Calculated properties

DFT-PBE run on BeO [P42/mnm] (remark: doubtful: it includes the strain energy of another functional's geometry) finished: energy relative to the wurtzite structure = 11.14 meV/atom
PW91 run on B1 ZnO finished: energy relative to the wurtzite structure = 155.9 meV/atom
GFN1-xTB (tight binding) run on zinc-blende BN finished: energy relative to the wurtzite structure = -23.74 meV/atom
revPBE run on rock-salt ZnSe (remark: doubtful: it includes the strain energy of another functional's geometry) finished: energy relative to the wurtzite structure = 316.9 meV/atom
DFT-PBEsol run on zinc-blende CdTe [F-43m] finished: energy relative to the wurtzite structure = -4.01 meV/atom
PET-OMAD-S (machine-learned potential) run on rock-salt CdS finished: energy relative to the wurtzite structure = 88.53 meV/atom